Relaxed structures from a DFT study of these cases:
- an O vacancy with added H near the interface of amorphous HfO2 on amorphous InGaZnO4
- an O vacancy near the interface of amorphous HfO2 on amorphous InGaZnO4

They can include metastable forms and reference structures, such as a clean host or a free molecule. Learned potentials proposed many of the starting structures, and made any amorphous part.

A periodic cell (Ga20HHf40In20O159Zn20, charge +1), relaxed in HSE06:
260
Lattice="11 0 0 0 11 0 0 0 26.3517" pbc="T T T"
O 7.878 1.183 0.097
O 5.993 8.457 0.122
In 1.636 9.479 0.233
O 5.206 0.126 0.412
O 4.348 5.681 0.39
O 3.355 8.405 0.545
Ga 0.757 4.353 0.684
O 10.279 5.588 0.793
Zn 5.141 2.065 0.9
In 9.631 2.039 0.962
O 0.122 7.978 1.221
Zn 6.873 7.394 1.484
O 7.633 9.849 1.512
O 7.087 5.323 1.746
In 4.917 9.635 1.793
O 0.655 2.822 1.946
O 1.752 5.437 1.918
In 3.475 6.758 1.869
In 9.64 9.479 1.929
In 1.911 1.101 1.972
O 0.775 10.306 1.974
O 3.558 2.358 2.112
Ga 8.947 5.458 2.133
Zn 7.28 0.635 2.161
O 8.591 7.352 2.377
O 6.246 2.245 2.495
O 9.184 3.64 2.622
Ga 0.62 6.837 2.596
O 5.184 7.718 2.667
O 3.314 10.605 2.717
O 9.267 0.854 2.767
Zn 3.032 4.033 2.824
Zn 6.312 4.052 3.102
O 2.077 7.794 3.189
Zn 4.585 1.301 3.546
O 5.873 10.762 3.472
O 10.391 5.909 3.62
Ga 1.932 9.669 3.561
O 4.647 4.962 3.707
In 0.088 3.848 3.754
Zn 8.482 2.308 4.015
O 10.103 9.134 3.957
O 1.329 0.511 4.238
In 5.704 6.818 4.417
O 1.968 4.186 4.452
In 8.915 7.471 4.572
In 10.296 0.121 4.68
O 7.465 5.779 4.832
Ga 6.75 10.177 4.941
O 7.028 3.059 4.995
O 7.024 8.4 5
O 10.254 2.522 5.119
O 8.247 0.321 5.321
O 3.972 2.105 5.25
O 2.475 9.382 5.323
In 3.651 4.3 5.63
O 4.281 6.626 5.91
Zn 5.649 2.059 6.118
Ga 7.186 4.497 6.126
In 2.297 0.466 6.17
Ga 3.01 7.942 6.261
O 9.731 7.356 6.494
O 0.074 10.487 6.55
O 5.984 10.884 6.483
O 5.476 4.333 6.841
Ga 10.7 2.867 6.877
Zn 0.219 8.593 6.875
Ga 7.841 0.679 7.117
O 1.597 7.235 7.128
O 0.025 4.598 7.369
O 1.058 1.759 7.525
O 4.22 8.692 7.496
Ga 4.437 10.546 7.548
O 2.962 4.193 7.623
O 8.298 4.731 7.559
Ga 9.723 5.903 7.553
Zn 5.353 7.074 7.598
O 9.339 1.917 7.725
O 6.707 2.009 7.742
Zn 1.647 5.557 8.077
O 8.514 10.38 8.205
In 10.534 0.232 8.481
Ga 4.715 4.145 8.597
Zn 2.189 2.685 8.76
O 6.875 7.366 8.753
H 3.803 8.533 8.841
O 0.544 9.348 8.933
In 8.089 3.12 9.038
O 4.581 5.979 9.061
O 4.096 2.5 9.283
O 10.125 6.548 9.3
O 5.319 10.487 9.27
Zn 5.716 1.425 9.425
In 7.349 9.219 9.375
O 6.307 4.107 9.759
O 3.486 8.439 9.819
O 1.976 5.633 10.049
Ga 10.65 8.18 10.073
Ga 2.002 9.476 10.185
In 6.443 6.07 10.343
O 10.18 0.706 10.45
O 7.409 1.655 10.368
Ga 3.413 6.663 10.351
O 2.365 0.18 10.486
O 1.465 2.759 10.626
O 9.324 3.757 10.575
O 9.127 8.882 10.737
Ga 9.656 5.531 10.78
O 1.174 8.118 11.146
Ga 5.092 10.387 11.248
O 6.812 9.725 11.318
In 3.314 1.961 11.361
In 8.447 0.248 11.471
Ga 1.622 4.41 11.476
O 8.135 6.219 11.522
Zn 0.735 0.693 11.586
O 5.178 1.197 11.615
O 4.764 6.622 11.69
O 3.479 4.073 11.775
Zn 6.497 2.66 11.947
O 0.015 5.264 11.944
In 9.707 3.108 12.54
O 4.183 9.502 12.549
O 0.5 10.1 12.732
Ga 4.49 5.134 12.787
In 8.622 8.388 12.757
O 8.01 1.923 12.997
O 6.107 4.264 13.039
Ga 1.006 8.399 13.067
O 10.986 1.687 13.217
O 2.834 1.1 13.256
Zn 5.378 8.187 13.255
O 10.396 7.491 13.422
O 8.532 10.412 13.368
O 1.407 3.989 13.46
Zn 7.612 5.615 13.507
O 1.989 6.804 13.486
O 7.056 7.471 13.603
O 9.388 4.612 13.926
Hf 0.277 5.676 14.071
Zn 3.269 10.357 14.114
Zn 10.483 10.861 14.111
Hf 1.69 2.243 14.392
O 4.218 5.534 14.559
O 1.877 8.924 14.821
Hf 7.755 0.955 14.863
O 4.686 8.2 15.125
O 5.938 2.274 15.196
Hf 2.965 7.155 15.283
Hf 5.51 4.207 15.407
O 7.212 5.166 15.483
O 0.962 0.403 15.623
O 9.327 0.038 15.685
O 3.249 2.795 15.748
O 8.809 2.478 15.774
O 1.67 5.603 15.84
O 10.212 6.063 15.818
O 6.407 10.856 15.843
O 0.527 2.91 15.884
O 3.839 10.65 15.98
Hf 9.028 4.459 16.14
Hf 4.701 1.316 16.54
Hf 5.647 9.149 16.659
Hf 10.396 1.413 16.783
Hf 1.168 9.706 16.773
O 7.363 8.169 16.941
O 2.273 7.859 17.136
O 10.673 8.277 17.133
O 5.355 4.411 17.345
Hf 1.887 3.486 17.367
Hf 0.514 6.416 17.397
O 10.783 4.337 17.585
O 4.912 7.49 17.805
O 8.184 4.814 17.901
O 10.534 10.664 17.943
O 5.917 1.567 18.099
Hf 8.934 8.861 18.121
O 3.49 2.357 18.229
Hf 6.617 6.263 18.152
O 2.315 10.32 18.243
O 1.046 1.966 18.359
O 9.319 2.051 18.377
O 2.033 5.231 18.522
O 5.096 9.981 18.526
O 7.949 10.511 18.654
Hf 3.472 8.576 18.986
Hf 5.221 3.317 19.169
O 8.02 7.316 19.19
Hf 9.76 3.896 19.291
O 10.533 6.169 19.271
Hf 2.525 0.914 19.613
Hf 9.571 0.511 19.692
O 5.73 5.453 19.695
O 1.604 7.865 19.696
Hf 6.263 0.287 19.765
O 9.907 8.914 19.988
O 6.822 2.686 20.215
O 4.531 1.357 20.348
Hf 1.318 5.846 20.346
O 8.562 4.915 20.486
O 0.456 0.26 20.581
O 0.395 4.079 20.646
O 4.2 7.705 20.639
O 2.921 10.031 20.578
O 9.641 2.32 20.794
O 4.112 3.912 20.753
Hf 9.203 6.824 20.844
O 8.029 0.27 21.004
Hf 0.717 9.206 21.029
O 2.226 2.067 21.31
O 5.936 9.965 21.451
Hf 4.622 5.809 21.558
O 0.1 7.061 21.733
Hf 7.562 3.674 21.789
Hf 0.345 2.315 21.868
O 7.892 7.897 21.905
O 2.491 6.004 21.951
Hf 4.115 9.31 22.204
Hf 4.098 2.417 22.268
O 6.446 5.305 22.265
Hf 7.825 9.847 22.436
O 2.005 8.758 22.584
O 10.027 9.614 22.564
O 3.991 0.329 22.803
O 8.861 5.585 22.846
O 6.138 2.553 22.89
O 5.006 7.461 23.052
O 4.084 4.365 23.157
O 8.728 2.887 23.279
Hf 1.485 7.014 23.411
O 0.546 0.871 23.45
O 0.393 3.455 23.516
Hf 7.228 6.768 23.555
O 8.477 0.128 24.077
O 7.144 8.827 24.137
O 3.214 2.213 24.271
Hf 9.64 4.469 24.357
O 3.958 9.367 24.421
Hf 10.363 10.443 24.371
O 6.104 0.405 24.543
Hf 7.287 2.098 24.572
O 0.063 6.077 24.57
O 2.921 6.415 24.683
Hf 4.112 0.327 24.82
O 5.857 5.952 24.87
O 0.59 8.685 24.919
Hf 1.164 2.091 24.988
Hf 3.88 4.393 25.102
O 8.48 6.505 25.219
Hf 4.556 7.531 25.183
O 8.076 3.795 25.492
O 5.467 3.143 25.697
Hf 7.25 10.113 25.787
O 10.629 3.287 25.911
Hf 10.146 7.323 25.86
O 9.277 9.282 25.918
O 10.839 0.746 25.961
O 2.137 3.775 25.953
O 2.392 0.471 26.111
Zn 6.627 4.825 26.275

A periodic cell (Ga20HHf40In20O159Zn20, charge +1), relaxed in HSE06:
260
Lattice="11 0 0 0 11 0 0 0 26.3517" pbc="T T T"
O 7.988 1.117 0.039
O 6.041 8.492 0.144
In 1.675 9.383 0.292
O 4.357 5.778 0.389
O 5.128 0.21 0.504
Ga 0.814 4.321 0.721
O 3.398 8.345 0.668
O 10.338 5.604 0.799
In 9.692 2.041 0.944
Zn 5.116 2.122 1.063
O 0.127 7.975 1.226
O 7.773 9.844 1.452
Zn 6.858 7.46 1.589
O 7.143 5.445 1.677
In 4.803 9.65 1.793
Zn 7.244 0.686 1.905
In 1.928 1.029 2.027
O 0.686 2.768 1.978
O 1.759 5.38 1.968
In 9.695 9.461 1.99
O 0.767 10.273 2.018
Ga 8.98 5.541 2.112
In 3.583 6.619 2.088
O 3.602 2.207 2.343
O 6.562 2.531 2.332
O 8.628 7.444 2.406
O 9.221 3.72 2.559
Ga 0.642 6.782 2.579
O 9.21 0.981 2.752
O 5.228 7.82 2.789
Zn 2.922 3.873 2.994
Zn 6.1 4.298 2.961
O 3.27 10.462 3.029
O 2.045 7.786 3.195
O 5.928 10.934 3.177
O 4.429 5.076 3.431
O 10.344 5.956 3.616
Zn 8.094 2.522 3.689
Ga 1.716 9.593 3.683
In 10.978 3.866 3.758
Zn 4.332 1.035 3.865
O 10.052 9.325 4.084
O 1.282 0.525 4.261
In 8.806 7.588 4.542
In 10.18 0.458 4.595
O 1.796 4.143 4.558
Ga 6.758 10.455 4.724
In 5.466 7.318 4.756
O 6.86 3.358 4.937
O 7.193 6.128 4.891
O 7.056 8.722 5.014
O 10.195 2.65 5.231
O 8.12 0.607 5.311
O 3.845 2.383 5.364
O 3.648 6.49 5.527
O 1.68 9.062 5.541
O 5.4 0.232 5.689
In 3.46 4.42 5.738
Zn 5.628 2.21 5.979
Ga 7.06 4.757 6.086
In 2.038 0.542 6.262
Ga 2.772 7.855 6.342
O 9.773 7.388 6.388
Zn 10.901 8.954 6.505
O 10.887 10.924 6.529
O 4.527 8.546 6.597
Ga 10.728 3.07 6.94
O 5.438 4.913 6.992
Ga 4.366 10.405 6.976
Ga 8.027 1.004 7.1
O 8.323 4.736 7.407
O 0.066 4.8 7.495
Ga 9.639 6.004 7.537
O 1.083 1.977 7.641
O 6.643 2.116 7.63
Zn 5.325 7.031 7.625
O 2.973 4.352 7.805
O 9.358 2.157 7.871
O 1.988 7.546 7.986
O 8.46 10.646 8.22
Zn 1.627 5.64 8.396
O 5.489 10.463 8.401
O 7.029 7.353 8.477
In 10.56 0.381 8.567
O 10.95 9.231 8.553
Ga 4.74 4.393 8.744
Zn 2.312 2.777 8.869
In 7.88 3.283 8.977
In 7.117 9.326 8.993
Zn 5.49 1.198 9.23
O 4.546 6.227 9.205
O 9.804 6.538 9.325
O 4.219 2.705 9.417
Ga 1.693 8.875 9.376
O 1.752 10.774 9.641
H 2.684 0.032 9.812
O 6.351 4.458 9.896
Ga 10.111 8.293 9.878
O 2.083 5.526 10.331
O 3.276 8.528 10.305
O 7.018 1.723 10.363
In 6.442 6.597 10.405
O 10.122 0.92 10.5
O 4.253 0.309 10.644
Ga 3.408 6.73 10.585
O 8.791 9.222 10.691
O 1.67 2.567 10.798
O 8.885 3.807 10.772
O 0.695 8.043 10.775
O 6.152 8.782 10.777
Ga 9.543 5.531 10.86
Ga 4.554 9.592 11.161
In 8.325 0.432 11.34
Zn 0.788 0.721 11.472
In 3.631 1.998 11.528
O 8.165 6.461 11.625
Zn 6.917 3.287 11.672
Ga 1.701 4.282 11.675
O 10.93 5.017 11.921
O 4.771 6.631 11.85
O 3.586 3.971 12.067
In 9.802 3.123 12.622
Ga 0.952 8.303 12.639
O 0.687 10.092 12.593
In 8.53 8.45 12.682
O 8.014 2.018 12.886
Ga 4.621 5.173 12.902
O 4.285 9.45 12.942
O 7.815 10.422 13.063
O 0.045 1.636 13.196
O 6.27 4.382 13.151
O 2.909 1.16 13.296
O 1.967 6.87 13.291
O 10.358 7.548 13.304
O 1.361 4.012 13.576
Zn 7.721 5.718 13.716
Zn 5.597 8.374 13.676
O 7.208 7.548 13.89
O 9.426 4.624 14.006
Zn 10.703 10.771 14.027
Hf 0.249 5.777 14.091
Zn 3.198 10.391 14.206
Hf 1.673 2.224 14.474
Hf 7.553 0.905 14.657
O 4.304 5.563 14.67
O 1.885 8.928 14.86
O 5.801 2.252 15.131
Hf 2.995 7.261 15.223
O 9.232 10.934 15.258
O 4.762 8.23 15.445
O 0.908 0.391 15.549
Hf 5.626 4.22 15.468
O 8.634 2.364 15.674
O 7.335 5.136 15.651
O 1.664 5.78 15.705
O 6.255 10.815 15.801
O 0.338 2.83 15.922
O 3.104 2.753 15.855
O 10.233 6.034 15.876
O 3.49 10.79 16.096
Hf 9.19 4.312 16.195
Hf 10.19 1.222 16.552
Hf 4.661 1.275 16.579
Hf 1.372 9.724 16.771
Hf 5.92 9.058 16.875
O 7.571 8.011 16.96
O 2.461 7.834 17.161
O 10.86 8.253 17.153
O 5.427 4.307 17.398
Hf 0.647 6.407 17.41
Hf 1.855 3.35 17.497
O 10.925 4.342 17.627
O 10.558 10.618 17.764
O 8.338 4.642 17.955
O 5.165 7.438 18.004
O 5.96 1.497 18.101
Hf 6.78 6.122 18.219
Hf 9.097 8.738 18.154
O 9.407 1.972 18.257
O 3.547 2.269 18.281
O 2.343 10.253 18.385
O 2.14 5.163 18.517
O 8.005 10.378 18.543
O 1.098 1.963 18.623
O 5.161 9.956 18.579
Hf 3.6 8.514 19.058
Hf 5.28 3.222 19.215
O 8.172 7.203 19.245
Hf 9.88 3.752 19.283
O 10.637 6.166 19.298
Hf 9.75 0.395 19.614
Hf 2.626 0.845 19.707
O 1.729 7.79 19.718
Hf 6.383 0.269 19.782
O 5.881 5.302 19.756
O 10.051 9.045 19.949
O 6.902 2.541 20.235
O 4.624 1.298 20.403
Hf 1.415 5.785 20.355
O 8.679 4.757 20.498
O 0.596 0.182 20.604
O 9.797 2.173 20.701
O 0.459 4.046 20.703
O 4.307 7.617 20.702
O 3.057 9.949 20.652
O 4.193 3.843 20.811
O 8.186 0.157 20.907
Hf 9.304 6.641 20.917
Hf 0.848 9.148 21.047
O 2.318 2.009 21.398
O 6.054 9.933 21.47
Hf 4.69 5.736 21.617
O 0.194 7.021 21.734
Hf 7.588 3.611 21.788
Hf 0.424 2.248 21.882
O 8.003 7.814 21.886
O 2.57 5.932 21.974
Hf 4.168 2.349 22.346
O 6.521 5.24 22.316
Hf 4.233 9.262 22.286
Hf 7.958 9.764 22.373
O 2.116 8.703 22.617
O 10.152 9.54 22.564
O 8.949 5.549 22.818
O 4.113 0.269 22.869
O 6.22 2.468 22.922
O 5.1 7.413 23.113
O 8.842 2.828 23.187
O 4.166 4.295 23.227
Hf 1.568 6.968 23.427
O 0.642 0.824 23.463
O 0.469 3.399 23.537
Hf 7.277 6.734 23.577
O 8.563 0.102 23.996
O 7.249 8.782 24.094
O 3.259 2.123 24.327
Hf 9.725 4.417 24.319
Hf 10.458 10.39 24.358
Hf 7.432 1.963 24.518
O 4.008 9.318 24.509
O 6.173 0.336 24.634
O 0.13 6.024 24.557
O 2.979 6.373 24.686
Hf 4.168 0.277 24.915
O 5.939 5.927 24.925
O 0.684 8.635 24.93
Hf 1.227 2.053 25.016
Hf 3.939 4.389 25.181
O 8.559 6.436 25.191
Hf 4.603 7.466 25.292
O 8.142 3.7 25.407
O 5.457 3.169 25.828
Hf 10.21 7.285 25.832
O 9.348 9.22 25.809
Hf 7.37 10.012 25.756
O 10.87 0.729 25.946
O 10.694 3.293 25.922
O 2.212 3.711 26.022
O 2.412 0.395 26.204
Zn 6.746 4.738 26.262

A periodic cell (Ga20HHf40In20O159Zn20, charge +2, net moment 1 μB), relaxed in HSE06:
260
Lattice="11 0 0 0 11 0 0 0 26.3517" pbc="T T T"
O 7.866 1.176 0.108
O 5.979 8.454 0.127
In 1.635 9.475 0.201
O 5.206 0.129 0.417
O 4.337 5.673 0.405
O 3.342 8.405 0.564
Ga 0.752 4.364 0.687
O 10.269 5.58 0.8
In 9.619 2.045 0.944
Zn 5.131 2.066 0.909
O 0.132 7.957 1.232
Zn 6.863 7.388 1.478
O 7.626 9.832 1.518
O 7.066 5.316 1.75
In 4.909 9.624 1.779
In 1.894 1.107 1.896
O 0.649 2.836 1.943
In 3.456 6.761 1.87
In 9.641 9.468 1.904
O 0.773 10.294 1.939
O 1.745 5.45 1.957
Zn 7.264 0.627 2.139
O 3.549 2.35 2.132
Ga 8.93 5.452 2.125
O 8.577 7.335 2.385
O 6.224 2.229 2.521
O 9.168 3.643 2.622
Ga 0.614 6.856 2.638
O 5.166 7.706 2.674
O 3.31 10.628 2.695
O 9.244 0.861 2.763
Zn 3.009 4.024 2.821
Zn 6.28 4.045 3.08
O 2.066 7.815 3.276
Zn 4.544 1.241 3.54
Ga 1.929 9.699 3.533
O 5.865 10.737 3.465
O 10.389 5.906 3.641
In 0.069 3.842 3.747
O 4.625 4.935 3.748
O 10.098 9.12 3.944
Zn 8.447 2.317 3.985
O 1.258 0.521 4.144
In 5.707 6.809 4.412
O 1.961 4.101 4.473
In 10.25 0.111 4.645
In 8.91 7.455 4.568
O 7.453 5.757 4.833
Ga 6.755 10.157 4.919
O 7.002 3.021 5.01
O 7.021 8.384 5.021
O 10.235 2.512 5.111
O 8.234 0.298 5.328
O 3.889 1.936 5.333
O 2.618 9.553 5.32
In 3.617 4.355 5.644
O 4.277 6.669 5.912
In 2.229 0.599 6
Zn 5.627 2.061 6.134
Ga 7.172 4.472 6.118
Ga 3.001 8.011 6.206
O 9.706 7.351 6.502
O 0.096 10.493 6.517
O 5.968 10.887 6.451
O 5.444 4.276 6.812
Ga 10.712 2.865 6.854
Zn 0.178 8.594 6.877
O 1.59 7.257 7.026
Ga 7.883 0.685 7.12
O 1.126 1.763 7.449
O 0.029 4.595 7.354
O 8.291 4.707 7.546
Ga 9.71 5.885 7.544
O 4.175 8.707 7.509
O 2.945 4.224 7.623
Zn 5.337 7.091 7.606
Ga 4.623 10.464 7.623
O 9.383 1.902 7.735
O 6.728 1.98 7.747
Zn 1.636 5.606 8.053
O 8.536 10.356 8.185
In 10.555 0.197 8.473
Ga 4.705 4.143 8.589
Zn 2.173 2.72 8.752
O 6.853 7.375 8.761
H 3.774 8.526 8.877
O 0.559 9.312 8.921
In 8.106 3.116 9.044
O 4.569 5.979 9.051
O 4.091 2.478 9.236
O 10.132 6.525 9.287
O 5.388 10.488 9.312
In 7.455 9.177 9.423
Zn 5.737 1.457 9.461
O 6.303 4.103 9.715
O 3.493 8.442 9.85
O 1.96 5.652 10.024
Ga 10.688 8.135 10.079
Ga 2.004 9.481 10.208
In 6.429 6.054 10.344
O 2.341 0.199 10.431
O 10.193 0.674 10.433
O 7.429 1.677 10.395
Ga 3.408 6.656 10.36
O 1.459 2.774 10.597
O 9.353 3.741 10.572
Ga 9.651 5.52 10.779
O 9.168 8.832 10.751
O 1.199 8.111 11.158
In 3.302 1.96 11.337
O 6.872 9.746 11.336
Ga 5.154 10.393 11.297
In 8.476 0.278 11.502
Ga 1.613 4.42 11.46
O 8.122 6.189 11.509
Zn 0.736 0.692 11.588
O 5.178 1.212 11.597
O 3.477 4.081 11.733
O 4.76 6.613 11.689
O 0.02 5.286 11.939
Zn 6.504 2.652 11.992
In 9.72 3.119 12.556
O 4.211 9.507 12.559
O 0.512 10.098 12.727
Ga 4.474 5.123 12.785
In 8.645 8.402 12.79
O 8.028 1.924 13.015
O 6.096 4.261 13.031
Ga 1.019 8.401 13.084
O 2.833 1.094 13.228
O 0.001 1.688 13.205
Zn 5.378 8.167 13.275
O 1.416 3.988 13.44
O 10.411 7.495 13.436
O 8.565 10.42 13.386
Zn 7.609 5.611 13.503
O 1.998 6.802 13.492
O 7.068 7.47 13.59
O 9.394 4.623 13.924
Hf 0.286 5.676 14.077
Zn 3.274 10.361 14.121
Zn 10.517 10.87 14.126
Hf 1.714 2.249 14.388
O 4.216 5.532 14.553
O 1.888 8.928 14.823
Hf 7.778 0.958 14.89
O 4.691 8.194 15.132
O 5.957 2.276 15.201
Hf 2.969 7.155 15.294
Hf 5.501 4.205 15.413
O 7.206 5.162 15.471
O 0.981 0.407 15.619
O 9.353 0.047 15.701
O 3.277 2.805 15.732
O 8.832 2.489 15.779
O 1.674 5.598 15.843
O 10.216 6.067 15.817
O 0.555 2.916 15.874
O 6.426 10.858 15.858
O 3.862 10.652 15.976
Hf 9.021 4.472 16.143
Hf 4.718 1.318 16.545
Hf 5.647 9.155 16.666
Hf 10.42 1.431 16.797
Hf 1.163 9.709 16.781
O 7.36 8.168 16.945
O 2.265 7.86 17.138
O 10.669 8.279 17.136
O 5.353 4.42 17.348
Hf 1.9 3.497 17.362
Hf 0.51 6.418 17.4
O 10.779 4.331 17.58
O 4.905 7.496 17.809
O 8.178 4.824 17.902
O 10.547 10.672 17.95
O 5.927 1.573 18.106
Hf 8.931 8.863 18.125
O 3.498 2.361 18.22
Hf 6.612 6.271 18.158
O 2.321 10.323 18.24
O 1.055 1.973 18.35
O 9.321 2.054 18.381
O 2.031 5.236 18.522
O 5.096 9.987 18.531
O 7.949 10.514 18.657
Hf 3.469 8.58 18.991
Hf 5.223 3.323 19.172
O 8.016 7.323 19.195
Hf 9.756 3.902 19.292
O 10.53 6.168 19.27
Hf 2.529 0.919 19.61
Hf 9.566 0.514 19.695
O 5.726 5.458 19.701
O 1.601 7.869 19.699
Hf 6.262 0.289 19.769
O 9.906 8.915 19.991
O 6.82 2.694 20.223
O 4.53 1.362 20.348
Hf 1.315 5.847 20.347
O 8.561 4.922 20.492
O 0.452 0.267 20.584
O 0.394 4.078 20.643
O 4.198 7.712 20.646
O 2.915 10.036 20.581
O 9.634 2.325 20.797
O 4.109 3.917 20.754
Hf 9.2 6.832 20.844
O 8.025 0.27 21.009
Hf 0.715 9.211 21.03
O 2.226 2.07 21.308
O 5.931 9.968 21.459
Hf 4.619 5.813 21.56
O 0.096 7.06 21.736
Hf 7.56 3.681 21.793
Hf 0.343 2.314 21.86
O 7.887 7.898 21.913
O 2.489 6.005 21.953
Hf 4.108 9.313 22.206
Hf 4.093 2.424 22.266
O 6.44 5.309 22.271
Hf 7.817 9.848 22.439
O 2 8.758 22.588
O 10.021 9.617 22.567
O 3.986 0.334 22.805
O 6.133 2.556 22.898
O 8.853 5.585 22.856
O 5 7.468 23.061
O 4.08 4.37 23.16
O 8.721 2.888 23.285
O 0.542 0.872 23.449
Hf 1.478 7.012 23.409
O 0.388 3.457 23.512
Hf 7.224 6.767 23.56
O 8.474 0.128 24.088
O 7.146 8.824 24.147
O 3.209 2.223 24.275
Hf 9.634 4.466 24.359
O 3.943 9.372 24.435
Hf 10.36 10.447 24.367
O 6.104 0.398 24.543
Hf 7.28 2.095 24.57
O 0.06 6.072 24.576
O 2.912 6.417 24.692
Hf 4.113 0.335 24.816
O 5.847 5.95 24.877
O 0.58 8.68 24.915
Hf 1.156 2.106 24.975
Hf 3.876 4.392 25.104
O 8.473 6.503 25.233
Hf 4.546 7.53 25.178
O 8.078 3.783 25.509
O 5.46 3.138 25.705
Hf 7.247 10.108 25.788
O 10.63 3.293 25.908
Hf 10.144 7.314 25.866
O 9.283 9.282 25.935
O 10.84 0.756 25.963
O 2.135 3.778 25.97
O 2.391 0.476 26.107
Zn 6.624 4.819 26.27
